Simulation summary

Formula	Case	Functional	Remark	NQCC C_Q for Ga-71 [MHz]
amorphous In-Ga oxide (In:Ga = 1:2)	Ga atom (bonded to 5 O; 2.51 Å from the defect) at interstitial H (charge +1; as a hydroxyl; nearest metals Ga at 2.5 Å, Ga at 2.7 Å, Ga at 2.7 Å, In at 2.7 Å and Ga at 3.3 Å)	LAK on r2SCAN geometries	such values missed their lab check; a learned potential made the glass	-11.7
amorphous oxide of In and Ga in the atomic ratio 1:5	Ga atom (bonded to 4 O; 3.60 Å from the defect) at an O vacancy holding one H (charge +1; as H on metal; the missing O was bonded to 1 In and 2 Ga; nearest metals Ga at 1.7 Å, In at 2.2 Å, Ga at 2.8 Å, Ga at 3.0 Å and Ga at 3.3 Å)	LAK on r2SCAN geometries	such values missed their lab check; a learned potential made the glass; includes a lasting rearrangement of the glass	-21.8